Calculated properties

At the r²SCAN+rVV10 level, Mg2HgSe3 (space group Cc) shows a density ρ of 5.00 g/cm³, a signed distance to the hull of all other phases (positive above) of 29 meV/atom and a cohesive energy of 3.11 eV per atom.
According to r2SCAN, double perovskite RuYSr2O6 has a bulk modulus B0 of 150 GPa.
According to r2SCAN, L10 PtCr (space group P4/mmm) has a bulk modulus B0 of 197 GPa.
According to r²SCAN+U, GaFeMgO4(013) surface (space group Imma) has an E_surf of 1.6 J/m2.